According to r2SCAN+rVV10, CsNa<sub>2</sub>Au<sub>3</sub>Sb<sub>2</sub> [R-3m] has an average QTAIM atomic volume of Cs of 35.7 Å3, an average QTAIM atomic volume of Na of 10.9 Å3, an average QTAIM atomic volume of Au of 28.3 Å3 and an average QTAIM atomic volume of Sb of 39.9 Å3. At the r2SCAN shifted to the HSE06 gap level, TaSbO<sub>5</sub> [C2/c] shows a c-axis refractive index at 589 nm of 1.98, an index of refraction for b-polarized light (589 nm) of 2.04 and a n(589 nm) for E ⊥ bc of 2.20. At the r2SCAN meta-GGA level, Th<sub>2</sub>U<sub>2</sub>N<sub>7</sub> [Fd-3m] shows a V/N of 14.9 Å^3/atom. At the r2SCAN+U level, BiVO<sub>3</sub>F [P2<sub>1</sub>/c] shows a Curie temperature (Tc) of 7.1 K, a mean-field ordering temperature of 18 K, a Weiss temperature of 18 K, a width of the magnon spectrum of 17 meV, a D<sub>sw</sub> of 15 meV Å² and a micromagnetic exchange stiffness of 0.08 pJ/m. At the r2SCAN+rVV10 level, Na<sub>2</sub>B<sub>2</sub>O<sub>4</sub>(OH)<sub>4</sub>·6H<sub>2</sub>O [P-1] shows a B/G of 2.63, a compressional wave velocity of 5.22 km/s, a shear sound velocity of 2.62 km/s, a mean acoustic wave velocity of 2.94 km/s, a Debye temperature of 435 K and a glass limit of κ<sub>lat</sub> of 1.4 W/(m K). According to r2SCAN meta-GGA, Ag<sub>7</sub>Al<sub>3</sub> [Pmm2] has a CIE L* of 91, a redness (a*) of 1, a CIELAB b* of -1 and a C* (CIELAB color) of 1. At the r2SCAN meta-GGA level, Ba<sub>6</sub>NiRh [R-3] shows a μ_0M_s of 0.032 T and a spin polarisation at the Fermi level of -8 %. According to r2SCAN+rVV10, NaDySe<sub>2</sub> [R-3m] has an electric field gradient (EFG) V<sub>zz</sub> at sodium nuclei of -0.095 ×10²¹ V/m², an electric field gradient asymmetry η at the sodium nucleus of 0.00, a size of the Na NMR quadrupolar coupling C<sub>Q</sub> of 0.240 MHz, a maximum sodium nuclear quadrupole resonance (NQR) frequency of 0.120 MHz, an electric field gradient (EFG) V<sub>zz</sub> at selenium nuclei of -0.01 ×10²¹ V/m² and an electric field gradient asymmetry η at the selenium nucleus of 0.00. According to r2SCAN+rVV10, Tl<sub>2</sub>CaBr<sub>4</sub> [Pbam] has a V/N of 34.0 Å^3/atom. According to r2SCAN meta-GGA, TaPd<sub>2</sub> [Immm] has a plasma frequency of 5.56 eV, an rms Fermi velocity ⟨v_F²⟩^(1/2) of 5.65 ×10⁵ m/s, a bulk resistivity × electron mean free path of 9.53 ×10⁻¹⁶ Ω m², a minimum plasma frequency of 3.81 eV, a highest plasma frequency ω<sub>p</sub> in any direction of 6.45 eV and a resistivity scaling figure of merit ρλ for the best axis of 7.19 ×10⁻¹⁶ Ω m². At the r2SCAN+U level, quadruple perovskite LaCu<sub>3</sub>Cr<sub>4</sub>O<sub>12</sub> shows a heat of formation of -2.02 eV atom⁻¹. According to r2SCAN+rVV10, C<sub>20</sub>H<sub>32</sub>CoN<sub>6</sub>O<sub>12</sub> [P-1] has a density-of-states mass of conduction electrons of 4.2 m0, a conduction-band effective DOS at room temperature of 2.1e+20 cm⁻³, an energy difference from the first conduction band to the next with the same spin of 0.22 eV, an absolute energy difference between the majority- and minority-spin conduction band edges of 0.01 eV, a m*<sub>DOS</sub>,h of 10 m0 and a VB effective density of states at room temperature of 8e+20 cm⁻³.